Simulation summary

When an O atom (bonded to 1 Ga and 2 Zn at 1.81 to 1.93 Å) in a-InGaZnO4 (defect-free, melt-quenched sample 1) is calculated with r2SCAN with semicore states (remark: such values missed their lab check; a learned potential made the glass; the sign means little, as η is near 1), the quadrupole coupling C_Q of ¹⁷O is 3.89 MHz. We ran HSE06 on r2SCAN geometries on an O atom (bonded to 1 Ga and 2 Zn; 2.16 Å from the defect) at interstitial H (charge -1; as a hydroxyl; nearest metals Ga at 2.5 Å, Ga at 2.6 Å, Zn at 2.7 Å, Zn at 2.7 Å and Zn at 3.0 Å) in a-In–Ga–Zn–O with cation ratio In:Ga:Zn = 2:1:2 (remark: such values missed their lab check; a learned potential made the glass; it may ionize in a larger cell; metals trap two of the electrons, and in HSE06 such forms are almost never as stable as charge +1; includes a lasting rearrangement of the glass) and found that its quadrupole coupling C_Q of ¹⁷O is 5.29 MHz. We ran LAK on r2SCAN geometries on an O atom (bonded to 1 In and 2 Ga at 1.85 to 2.14 Å) (the higher in coupling of 2 such) in a-In–Ga–Zn–O with cation ratio In:Ga:Zn = 1:3:2 (defect-free, melt-quenched sample 7) (remark: such values missed their lab check; a learned potential made the glass) and found that its quadrupole coupling C_Q of ¹⁷O is 5.39 MHz. We ran LAK on r2SCAN geometries on an O atom (bonded to 3 In and 1 Zn; 3.32 Å from the defect) at an O vacancy (charge 0; the missing O was bonded to 3 In and 1 Zn; nearest metals In at 1.7 Å, In at 1.9 Å, Zn at 2.2 Å, In at 2.7 Å and In at 3.5 Å) in amorphous In-Ga-Zn oxide (In:Ga:Zn = 5:1:3) (remark: such values missed their lab check; a learned potential made the glass) and found that its quadrupole coupling C_Q of ¹⁷O is -1.62 MHz. We ran HSE06 on r2SCAN geometries on an O atom (bonded to 2 In and 2 Zn; 3.98 Å from the defect) at interstitial H (charge -1; as H on metal; nearest metals Ga at 1.6 Å, Zn at 2.6 Å, Zn at 2.9 Å, Zn at 3.0 Å and Zn at 3.0 Å) in a-In–Ga–Zn–O with cation ratio In:Ga:Zn = 1:1:4 (remark: such values missed their lab check; a learned potential made the glass; usually not the lowest form at this charge) and found that its quadrupole coupling C_Q of ¹⁷O is -3.93 MHz. When an O atom (bonded to 3 In and 1 Ga; 2.97 Å from the defect) at an O vacancy holding two H (charge +2; as one H on metal and a hydroxyl; the missing O was bonded to 2 In, 1 Ga and 1 Zn; nearest metals In at 1.6 Å, Ga at 2.4 Å, In at 2.5 Å, Zn at 2.8 Å and In at 3.7 Å) in amorphous In-Ga-Zn oxide (In:Ga:Zn = 4:1:1) is calculated with LAK on r2SCAN geometries (remark: such values missed their lab check; a learned potential made the glass), the quadrupole coupling C_Q of ¹⁷O is 3.34 MHz. When an O atom (bonded to 2 In and 1 Zn; 3.09 Å from the defect) at an O vacancy holding one H (charge +1; as H on metal; the missing O was bonded to 2 In and 2 Zn; nearest metals Zn at 1.9 Å, In at 2.1 Å, In at 2.5 Å, Zn at 3.0 Å and Ga at 3.4 Å) in a-In–Ga–Zn–O with cation ratio In:Ga:Zn = 1:1:2 is calculated with r²SCAN (remark: such values missed their lab check; a learned potential made the glass), the quadrupole coupling C_Q of ¹⁷O is 5.46 MHz and the field-gradient asymmetry η is 0.47. When an O atom (bonded to 3 In and 1 Zn; to 4 In and 1 Zn without the defect; 3.24 Å from the defect) at an O vacancy holding one H (charge +1; as H on metal; the missing O was bonded to 4 In; nearest metals In at 2.0 Å, In at 2.2 Å, In at 2.8 Å, In at 3.0 Å and In at 3.6 Å) in a-In-Zn-O (cation ratio In:Zn = 5:1) is calculated with LAK on r2SCAN geometries (remark: such values missed their lab check; a learned potential made the glass), the quadrupole coupling C_Q of ¹⁷O is 1.10 MHz. We ran LAK on r2SCAN geometries on an O atom (bonded to 3 In; 3.04 Å from the defect) at an O vacancy (charge 0; the missing O was bonded to 4 In; nearest metals In at 2.0 Å, In at 2.0 Å, In at 2.5 Å, In at 3.0 Å and Zn at 3.4 Å) in amorphous In-Ga-Zn oxide (In:Ga:Zn = 10:1:1) (remark: such values missed their lab check; a learned potential made the glass; it may ionize in a larger cell) and found that its quadrupole coupling C_Q of ¹⁷O is 3.68 MHz. When an O atom (bonded to 2 In and 1 Ga; to 3 In and 1 Ga without the defect; 3.43 Å from the defect) at interstitial H (charge -1; as H on metal; nearest metals In at 1.8 Å, In at 2.0 Å, Ga at 2.4 Å, In at 2.9 Å and In at 3.5 Å) in amorphous In-Ga oxide (In:Ga = 3:1) is calculated with HSE06 on r2SCAN geometries (remark: such values missed their lab check; a learned potential made the glass; usually not the lowest form at this charge; includes a lasting rearrangement of the glass), the quadrupole coupling C_Q of ¹⁷O is 3.79 MHz. We ran HSE06 on r2SCAN geometries on an O atom (bonded to 2 Ga and 1 Zn; 3.29 Å from the defect) at an O vacancy (charge 0; the missing O was bonded to 1 In and 2 Ga; nearest metals Ga at 1.4 Å, Ga at 1.7 Å, In at 2.3 Å, Ga at 3.5 Å and Zn at 3.6 Å) in amorphous In-Ga-Zn oxide (In:Ga:Zn = 2:3:1) (remark: such values missed their lab check; a learned potential made the glass; the sign means little, as η is near 1) and found that its quadrupole coupling C_Q of ¹⁷O is -5.09 MHz. We ran LAK on r2SCAN geometries on an O atom (bonded to 2 Ga and 1 Zn at 1.87 to 1.97 Å) in a-In–Ga–Zn–O with cation ratio In:Ga:Zn = 1:2:1 (defect-free, melt-quenched sample 4) (remark: such values missed their lab check; a learned potential made the glass) and found that its quadrupole coupling C_Q of ¹⁷O is 5.08 MHz.